Computed values

crystal & symmetry & theory & result \\
\hline
AuBaZn & Immm & r2SCAN meta-GGA & field gradient Vzz (Au) 25.9 ×10²¹ V/m²; field gradient's asymmetry (Au) 0.34 \\
IrSe$_5$Y$_7$ & Cmc2$_1$ & r2SCAN+rVV10 & field gradient Vzz (Ir) -27.2 ×10²¹ V/m²; field gradient's asymmetry (Ir) 0.39; quadrupole coupling size (Ir) 537 MHz; highest NQR line (Ir) 275 MHz \\
AgO$_6$SeTe & C2/c & r2SCAN meta-GGA & volume 13.3 Å³/atom \\
Cu$_3$Ni$_2$Pt$_4$ & C2/m & r2SCAN+SOC & orbital moments (spins along b, Ni) 0.019 μB; orbital moments (spins along [1 0 0.31], Ni) 0.036 μB \\
HoMoO4Br & P-1 & r2SCAN meta-GGA & hole Frohlich coupling 7.27 \\
Ag$_2$CaF$_8$ & I422 & r2SCAN meta-GGA & rms displacement along one axis at 0 K (Ag) 0.040 Å; rms displacement along one axis at 0 K (Ca) 0.050 Å; rms displacement along one axis at 0 K (F) 0.069 Å \\
Sc4SiSb & C2/c & r2SCAN meta-GGA & Curie Weiss temperature 313 K \\
CdSeTe$_4$Zn$_4$ & Imm2 & r2SCAN+rVV10 & rms displacement at 298 K (Te, a) 0.109 Å; rms displacement at 298 K (Te, b) 0.108 Å; rms displacement at 298 K (Te, c) 0.110 Å; rms displacement at 298 K (Se, a) 0.117 Å; rms displacement at 298 K (Se, b) 0.105 Å; rms displacement at 298 K (Se, c) 0.117 Å \\